Compound  Symmetry  System  Functional  Remark  Result
tetragonal Ti2C  #141  Li(Ti) center, 1 in 16  r2SCAN  -  density of states within about 0.4 eV of the Fermi level 0.569 states/eV per atom
In2Si2O7  Fd-3m  Hg substituting for In, 1 in 8  r2SCAN  -  substitution energy 5.2 eV
(10-11) trigonal Li2TeF6 surface  #162  9.6 Å film  r2SCAN  -  ionization energy 7.4 eV
cubic PtPd6Ag  #225  Cd(Pd) center, 1 in 24  vdW-DF-C09  doubtful: it includes the strain energy of another functional's geometry  substitution energy -1.2 eV
Ca2PF  Pmmn  (010) surface, 4.2 Å film  TASK  -  electron affinity 0.4 eV
MgYPt2  -  (110) film, about 7 Å thick, with Al for the outermost Mg  rev-vdW-DF2  -  density of states within about 0.2 eV of the Fermi level 0.343 states/eV per atom
MgZn2S2Se  Cm  neutral Zn vacancy (next to 2 S and 2 Se), 36-atom cell  r2SCAN  -  mean outward shift of the defect site's first shell of neighbours -0.007 Å; largest shift of a host atom 0.101 Å
monoclinic K2PbSn2Se4  #12  -  MACE-MPA-0+D3(BJ) (machine-learned potential)  -  shear modulus (Hill average) 11.03 GPa; Young's modulus (Hill average) 28.47 GPa; Poisson's ratio (Hill average) 0.291; longitudinal speed of sound in a polycrystal 2.698 km/s; transverse speed of sound in a polycrystal 1.465 km/s; elastic Debye temperature 156.4 K
tetragonal TaSiTe  #129  2D slab, 2 layers  HSE06+D3(BJ)  -  work function 4.3 eV
monoclinic PdNi7Ge4  #6  Fe(Ni) center (site 2 of 7), 1 in 14  HSE06  -  substitution energy 2.1 eV
GaSb  P42/mnm  (001) surface, 6.5 Å film  SevenNet-0 (machine-learned potential)  -  surface energy 0.3 J/m2
ScPt2Ge  Cmcm  -  HSE06  -  density of states within about 0.4 eV of the Fermi level 0.207 states/eV per atom; shear modulus (Hill average) 73.32 GPa; Young's modulus (Hill average) 192.8 GPa; highest zone-centre vibration of the computed cell 292.0 cm⁻¹; Poisson's ratio (Hill average) 0.315; longitudinal speed of sound in a polycrystal 4.617 km/s
orthorhombic Mo3Ga3B  #44  -  HSE06  doubtful: it includes the strain energy of another functional's geometry  energy of mixing from Mo3B4 and Mo3Ga4 in the Immm structure 283.0 meV/atom
rhombohedral Ta2PdC  #166  -  r2SCAN  -  lattice constant a 3.081 Å; lattice constant c 20.70 Å
tetragonal La3AuZn2  #123  -  PET-OMAD-S (machine-learned potential)  doubtful: it relaxed to a cell whose proportions differ from the given one's by over 8%  lowest optical phonon at the zone centre (negative if imaginary) 49.05 cm⁻¹
(110) tetragonal RhNbO4 surface  #109  11.9 Å film  r2SCAN  -  ionization energy 6.7 eV